DFT results

According to r2SCAN+rVV10, Mo(CO)6 adsorbed on a full inhibitor layer of hexafluoroacetylacetone (enol) (bound by Hhfac → C5HO2F6* + ½ H2; 2.8 per nm²), less one molecule per cell, on bare (100) face of TiN (1.78 nm² cell) (remark: its electronic state is in doubt) has a shortest distance from the molecule's O to the surface's Ti of 2.27 angstrom, a Δz of the precursor's Mo from the undisturbed layer's top heavy atom, positive above it of -0.6 angstrom and a sum of the Bader net atomic charges over the adsorbed molecule of -0.01 e.
At the r2SCAN+rVV10 level, the reaction HfCp(NMe2)3 → Hf(C5H5)(NMe2)2* + NMe2* (HfCp(NMe2)3 = (cyclopentadienyl)tris(dimethylamido)hafnium) at a full inhibitor layer of (dimethylamino)dimethyl(octyl)silane (bound by SiMe2(nOct)(NMe2) → SiC12H28N* + ½ H2; 1.9 per nm²), less one molecule per cell, on bare Ru(0001) (1.57 nm² cell) (remark: the inhibitors move aside, over an unknown barrier; the reference layer relaxed to a lower form) shows a Bader atomic charge of the Ru atom taking part in the reaction, at the transition state of 0.17 e, a Bader atomic charge of the Hf atom taking part in the reaction, at the transition state of 2.26 e and a Bader atomic charge of the N atom taking part in the reaction, at the transition state of -1.12 e.
At the transition-state theory on r2SCAN+rVV10 level, the reaction O-H* + GaCl3 → O-GaCl2* + HCl at a full inhibitor layer of (dimethylamino)trimethylsilane (bound by SiMe3(NMe2) + H* → SiC3H9* + C2H7N; 2.5 per nm²) on amorphous HfO2 with 6.7 OH per nm² (1.19 nm² cell, gas at 10 Pa) (remark: not checked against measurements; from a constrained structure, not a true saddle; one patch of a glass that a learned potential made; the top may be a constrained point on the way into the layer; with estimated vibrations) shows a log10 of the net rate per site in s⁻¹ at 150 °C, ignoring competing reactions of -6.0, a log10 of the net rate per site in s⁻¹ at 250 °C, ignoring competing reactions of -2.3 and a log10 of the net rate per site in s⁻¹ at 350 °C, ignoring competing reactions of 0.1.
According to transition-state theory on optB88-vdW//r2SCAN+rVV10, the reaction [C2H5O]* + HfCl4 → Cl* + [C2H5O]HfCl3 at a full inhibitor layer of ethanol (bound by EtOH → C2H5O* + ½ H2; 4.7 per nm²) on clean Cu(111) (1.48 nm² cell, gas at 10 Pa) (remark: not checked against measurements; a lower path may exist; from a constrained structure, not a true saddle; the top may be a constrained point on the way into the layer; with estimated vibrations) has a log10(k/s⁻¹) from the adsorbed state at 250 °C of 9.6.